When a Zn atom (with a share of the trapped electrons; neighbours O at 2.02, 2.07 and 2.08 Å; nearest metal Zn at 2.51 Å; 1.6 Å from the defect) at an O vacancy (charge 0; the missing O was bonded to 2 In and 2 Zn; nearest metals Zn at 1.6 Å, Zn at 1.7 Å, In at 1.9 Å, In at 2.6 Å and Ga at 3.4 Å) in In-Ga-Zn oxide (amorphous, 2:1:2 metal atomic ratio) is calculated with r2SCAN ΔSCF (remark: not checked against measurements; a learned potential made the glass), the Zn 2p core-level binding energy shift relative to the Zn average in the defect-free film is 0.24 eV.

We ran LAK ΔSCF on r2SCAN geometries on a Zn atom (neighbours O at 1.90, 1.97, 1.97 and 2.02 Å; nearest metal Ga at 2.97 Å) in amorphous InGaZnO4 (defect-free, quenched sample 6) (remark: not checked against measurements; a learned potential made the glass) and found that its Zn 2p core-level binding energy shift relative to the Zn average in the defect-free film is -0.55 eV.

We ran LAK ΔSCF on r2SCAN geometries on a Zn atom (with a share of the trapped electrons; neighbours O at 1.92 and 1.94 Å; nearest metal Zn at 2.39 Å; 1.74 Å from the defect) at an O vacancy holding one H (charge -1; as H on metal; the missing O was bonded to 1 In and 3 Zn; nearest metals Zn at 1.5 Å, Zn at 1.7 Å, Zn at 1.8 Å, Zn at 2.6 Å and Zn at 2.9 Å) in amorphous In-Zn oxide (In:Zn = 1:3) (remark: not checked against measurements; a learned potential made the glass; metals trap two of the electrons, and in HSE06 such forms are almost never as stable as charge +1; without the cell's charged background, about 0.2 eV higher per unit of positive charge) and found that its Zn 2p core-level binding energy shift relative to the Zn average in the defect-free film is 0.48 eV.

When a Zn atom (neighbours O at 1.93, 1.98, 1.99 and 2.02 Å; nearest metal Zn at 3.08 Å) in In-Ga-Zn oxide (amorphous, 4:2:3 metal atomic ratio) (defect-free, quenched sample 3) is calculated with HSE06 ΔSCF on r2SCAN geometries (remark: not checked against measurements; a learned potential made the glass), the Zn 2p core-level binding energy shift relative to the Zn average in the defect-free film is -0.35 eV.

We ran HSE06 ΔSCF on r2SCAN geometries on Vac_O in ZnO (charge +2, atom: Zn with 3 O at 1.89 to 1.90 Å, 2.4 Å from the defect) (remark: such values missed their lab check, which had only other elements) and found that its Zn 2p binding energy shift with respect to the pristine bulk is 1.81 eV.

When a Zn atom (neighbours O at 1.96, 1.97 and 2.08 Å; H at 1.65 Å; nearest metal Zn at 2.87 Å; 1.65 Å from the defect) at interstitial H (charge -1; as H on metal; nearest metals Zn at 1.7 Å, In at 2.0 Å, Zn at 2.4 Å, Zn at 3.1 Å and Ga at 3.3 Å) in In-Ga-Zn oxide (amorphous, 1:1:4 metal atomic ratio) is calculated with HSE06 ΔSCF on r2SCAN geometries (remark: not checked against measurements; a learned potential made the glass; usually not the lowest form at this charge; without the cell's charged background, about 0.2 eV higher per unit of positive charge), the Zn 2p core-level binding energy shift relative to the Zn average in the defect-free film is 0.20 eV.

We ran LAK ΔSCF on r2SCAN geometries on the metal atom (of those within 4 Å) whose 1s level changes most at interstitial H (charge +1) in In-Ga-Zn oxide (amorphous, 1:3:6 metal atomic ratio) (remark: not checked against measurements; a learned potential made the glass; without the cell's charged background, about 0.2 eV higher per unit of positive charge; some sites aren't minima in HSE06; some sites include a lasting rearrangement of the glass) and found that its ΔE_B(Zn 2p) relative to the Zn average in the defect-free film (mean of 10 sites where the atom is Zn) is 0.33 eV, its minimum Zn 2p core-level binding-energy shift over 10 Zn sites (relative to the Zn mean in the defect-free film) is -0.25 eV, its maximum ΔE_B(Zn 2p) over 10 Zn-occupied sites, referenced to the mean for Zn in the defect-free film is 1.15 eV, its Zn 2p core-level shift (CLS) averaged over the 3 sites with 3 O as bonded neighbours and referenced to the mean Zn binding energy in the defect-free film is 0.67 eV and its Zn 2p core-level shift (CLS) averaged over the 5 sites with 4 O as bonded neighbours and referenced to the mean Zn binding energy in the defect-free film is 0.34 eV.

When Bi on Si's site next to Zn on Si's site in diamond cubic Si in Fd-3m (charge -1, atom: Zn with 3 Si at 2.32 Å and 1 Bi at 2.65 Å, part of the defect) is calculated with r2SCAN ΔSCF (remark: such values missed their lab check, which had only other elements; one k-point can split like atoms by about 0.3 eV), the Zn 2p core-level binding energy shift relative to substitutional Zn on the Si site in charge state -2 is 0.66 eV, the initial-state Zn 2p binding-energy shift with respect to the Zn_Si defect with charge -2 is 0.49 eV and the core-hole screening contribution to the Zn 2p binding-energy shift with respect to substitutional Zn_Si with charge -2 is 0.17 eV.

When a Zn atom (neighbours O at 1.88, 1.92, 1.97 and 2.00 Å; nearest metal Ga at 3.00 Å; 2.52 Å from the defect) at interstitial H (charge +1; as a hydroxyl; nearest metals Ga at 2.5 Å, Ga at 2.5 Å, Zn at 2.5 Å, Zn at 2.5 Å and Ga at 2.6 Å) in amorphous gallium zinc oxide with an atomic Ga:Zn ratio of 5:1 is calculated with LAK ΔSCF on r2SCAN geometries (remark: not checked against measurements; a learned potential made the glass; includes a lasting rearrangement of the glass; without the cell's charged background, about 0.2 eV higher per unit of positive charge), the Zn 2p core-level binding energy shift relative to the Zn average in the defect-free film is -0.57 eV.

We ran LAK ΔSCF on r2SCAN geometries on a Zn atom (neighbours O at 1.98, 1.99 and 2.01 Å; H at 1.67 Å; nearest metal Zn at 2.73 Å; 1.67 Å from the defect) at an O vacancy holding one H (charge +1; as H on metal; the missing O was bonded to 1 In, 1 Ga and 2 Zn; nearest metals Zn at 1.9 Å, Zn at 1.9 Å, In at 2.3 Å, Ga at 2.9 Å and Ga at 3.6 Å) in In-Ga-Zn oxide (amorphous, 1:1:2 metal atomic ratio) (remark: not checked against measurements; a learned potential made the glass; without the cell's charged background, about 0.2 eV higher per unit of positive charge) and found that its Zn 2p core-level binding energy shift relative to the Zn average in the defect-free film is 0.42 eV.

When a Zn atom (neighbours O at 1.90, 1.94, 1.99 and 2.02 Å; nearest metal Zn at 2.95 Å; 2.53 Å from the defect) at interstitial H (charge +1; as a hydroxyl; nearest metals Ga at 2.4 Å, Zn at 2.5 Å, Zn at 2.6 Å, Zn at 3.1 Å and Ga at 3.2 Å) in amorphous In-Ga-Zn oxide (In:Ga:Zn = 5:1:3) is calculated with LAK ΔSCF on r2SCAN geometries (remark: not checked against measurements; a learned potential made the glass; includes a lasting rearrangement of the glass; without the cell's charged background, about 0.2 eV higher per unit of positive charge), the Zn 2p core-level binding energy shift relative to the Zn average in the defect-free film is 0.04 eV.

When a Zn atom (with a share of the trapped electrons; neighbours O at 1.96 and 2.07 Å; nearest metal Zn at 2.41 Å; 3.46 Å from the defect) at interstitial H (charge -1; as a hydroxyl; nearest metals Zn at 2.5 Å, Zn at 2.5 Å, Zn at 2.6 Å, Zn at 2.6 Å and Zn at 3.1 Å) in amorphous gallium zinc oxide with an atomic Ga:Zn ratio of 1:5 is calculated with LAK ΔSCF on r2SCAN geometries (remark: not checked against measurements; a learned potential made the glass; metals trap two of the electrons, and in HSE06 such forms are almost never as stable as charge +1; includes a lasting rearrangement of the glass; without the cell's charged background, about 0.2 eV higher per unit of positive charge), the Zn 2p core-level binding energy shift relative to the Zn average in the defect-free film is 0.23 eV.